{"compound": "zinc-blende SiGe", "method": "PW91", "Γ-point frequency of the computational cell's topmost phonon branch [cm-1]": 401.4, "mixing enthalpy (reference states: Ge and Si, both in space group Fd-3m) [meV per atom]": 32.74}
{"compound": "BaSr3BiSb", "space_group": "Imm2", "method": "LDA", "Γ-point frequency of the computational cell's topmost phonon branch [cm-1]": 125.9, "energy of mixing ΔE_mix (reference states: Ba4BiSb and Sr4BiSb, both in space group I4mm) [meV per atom]": 29.49}
{"compound": "tetragonal ZrSi4GeN8", "space_group": "#82", "method": "GGA-PBE", "Γ-point frequency of the computational cell's topmost phonon branch [cm-1]": 914.9}
{"compound": "AlB2N3", "system": "freestanding sheet", "method": "r²SCAN", "Γ-point frequency of the computational cell's topmost phonon branch [cm-1]": 1199}
{"compound": "monoclinic SnCdBa4As4", "space_group": "#8", "method": "GGA-PBEsol", "Γ-point frequency of the computational cell's topmost phonon branch [cm-1]": 191.0}
{"compound": "platinum disulphide (PtS2)", "system": "freestanding sheet", "method": "PET-OMAD-S (machine-learned potential)", "Γ-point frequency of the computational cell's topmost phonon branch [cm-1]": 341.6}
{"compound": "monoclinic Ga3In2As3N2", "space_group": "#5", "method": "GGA-PBEsol", "Γ-point frequency of the computational cell's topmost phonon branch [cm-1]": 551.1, "energy of mixing ΔE_mix (reference states: In2Ga3As5 and In2Ga3N5, both in space group C2) [meV per atom]": 112.6}
{"compound": "zirconium(IV) selenide (ZrSe2)", "system": "freestanding sheet", "method": "GFN1-xTB (tight binding)", "Γ-point frequency of the computational cell's topmost phonon branch [cm-1]": 207.7}
{"compound": "zinc-blende HgSe", "space_group": "F-43m", "method": "GGA-PBEsol", "Γ-point frequency of the computational cell's topmost phonon branch [cm-1]": 166.2}
{"compound": "monoclinic GeSn5N8", "space_group": "#6", "method": "PET-OMAD-S (machine-learned potential)", "Γ-point frequency of the computational cell's topmost phonon branch [cm-1]": 802.2}
{"compound": "rhombohedral sulfur(VI) oxide (SO3)", "space_group": "#167", "method": "GGA-PBE", "Γ-point frequency of the computational cell's topmost phonon branch [cm-1]": 703.1}
{"compound": "monoclinic Al2Ga6AsP5Sb2", "space_group": "#6", "method": "GFN1-xTB (tight binding)", "Γ-point frequency of the computational cell's topmost phonon branch [cm-1]": 376.8, "energy of mixing ΔE_mix (reference states: Ga3AlAs3Sb and Ga3AlP3Sb, both in space group R3m) [meV per atom]": -10.68}
{"compound": "orthorhombic Cd4S3Se", "space_group": "#38", "method": "PBE+D3", "Γ-point frequency of the computational cell's topmost phonon branch [cm-1]": 284.1}
{"compound": "SiGe7", "space_group": "P-43m", "method": "Tersoff (force field)", "Γ-point frequency of the computational cell's topmost phonon branch [cm-1]": 411.4, "mixing enthalpy (reference states: Ge and Si, both in space group Fd-3m) [meV per atom]": 3.595}
{"compound": "orthorhombic SnTiF8", "space_group": "#65", "method": "PBE+D3(BJ)", "Γ-point frequency of the computational cell's topmost phonon branch [cm-1]": 694.0, "shear modulus (VRH average) [GPa]": 39.29, "isotropic Young's modulus in the Voigt–Reuss–Hill (VRH) scheme [GPa]": 92.56, "ν_H": 0.178}
{"compound": "tetragonal In2SbAs", "space_group": "#115", "method": "GGA-PBE", "Γ-point frequency of the computational cell's topmost phonon branch [cm-1]": 184.0, "energy of mixing ΔE_mix (reference states: InAs and InSb, both in space group F-43m) [meV per atom]": 21.29}
{"compound": "cubic Pb4Se3S", "space_group": "#221", "method": "GGA-PBEsol", "Γ-point frequency of the computational cell's topmost phonon branch [cm-1]": 97.86}
{"compound": "tetragonal Cd2TeSe", "space_group": "#115", "method": "PBE+D3(BJ)", "Γ-point frequency of the computational cell's topmost phonon branch [cm-1]": 175.2, "energy of mixing ΔE_mix (reference states: CdTe and CdSe, both in space group F-43m) [meV per atom]": 12.96}
{"compound": "tetragonal CuZnF4", "space_group": "#140", "method": "GGA-PBE", "Γ-point frequency of the computational cell's topmost phonon branch [cm-1]": 492.9, "maximum site-projected spin moment [Bohr magnetons]": 0.708}
{"compound": "monoclinic dilithium carbonate (Li2CO3)", "space_group": "#12", "method": "GGA-PBE", "Γ-point frequency of the computational cell's topmost phonon branch [cm-1]": 1447}
{"compound": "rock-salt lead monoselenide", "space_group": "#225", "method": "TPSS", "Γ-point frequency of the computational cell's topmost phonon branch [cm-1]": 87.00}
{"compound": "SnSiO4", "space_group": "I41md", "method": "rigid-ion Morse (force field)", "Γ-point frequency of the computational cell's topmost phonon branch [cm-1]": 994.3}
{"compound": "monoclinic zirconium titanate (ZrTiO4)", "space_group": "#13", "method": "GGA-PBE", "Γ-point frequency of the computational cell's topmost phonon branch [cm-1]": 779.6}
{"compound": "Al3BN4", "system": "freestanding sheet", "method": "LDA", "Γ-point frequency of the computational cell's topmost phonon branch [cm-1]": 1060}